Computed values

crystal  case  functional  remark  electric quadrupole interaction constant C_Q(⁶⁷Zn) [MHz]  asymmetry parameter of the nuclear quadrupole interaction
In-Ga-Zn oxide (amorphous, 1:3:6 metal atomic ratio)  Zn atom (neighbours O at 1.90, 1.92, 2.00 and 2.13 Å; nearest metal Zn at 2.78 Å; 2.34 Å from the defect) at an O vacancy (charge +2; the missing O was bonded to 1 Ga and 2 Zn; nearest metals Zn at 2.3 Å, Zn at 2.4 Å, Ga at 2.5 Å, Zn at 2.9 Å and Ga at 3.0 Å)  r2SCAN  such values missed their lab check; a learned potential made the glass; the sign means little, as η is near 1  -28.3  0.99
amorphous Ga-Zn-O with Ga:Zn = 1:5  Zn atom (bonded to 4 O at 1.88 to 2.14 Å), undefected host, quenched structure no. 3  r2SCAN  such values missed their lab check; a learned potential made the glass  27.3  0.50